DFT results

Compound	Space group	Method	Density [g/cm³]	Energy relative to competing phases [meV per atom]
(HClO)(IClO)	P21	r2SCAN+D4	2.70	359